Calculated properties

Calculations on the (110) surface of Ca3Ag2Zn (P4/mmm) (10.2 Å film) with DFT (PBEsol) yield a vacuum work function of 2.9 eV. Calculations on a sheet of TaS2 with DFT (PBEsol) yield a vacuum work function of 5.1 eV. Calculations on the (110) surface of Sc2RuBi (P4/mmm) (6.9 Å film) with r2SCAN meta-GGA yield a vacuum work function of 3.9 eV. Calculations on a (110) film of Ge4IrPt (about 8 Å thick, with Co for the outermost Ir) with DFT (PBEsol) yield a vacuum work function of 4.8 eV. With r2SCAN+rVV10, we obtain for a (0 0 1)-oriented surface of monoclinic IrLaO4 (P21/c) (7.4 Å film) a vacuum work function of 4.6 eV. Calculations on the (11-20) surface of InAuCuBi (P3m1) (6.5 Å film) with rev-vdW-DF2 yield a vacuum work function of 4.6 eV. Calculations on a (10-10)-oriented surface of hexagonal AgBiYb (P63mc) (8.3 Å film) with EV93 yield a vacuum work function of 3.7 eV. With HSE06 hybrid DFT, we obtain for Br substituting for Te (next to 3 Hf) in a sheet of Hf3SnSe6Te2 (1 in 6) (remark: doubtful) a vacuum work function of 5.3 eV.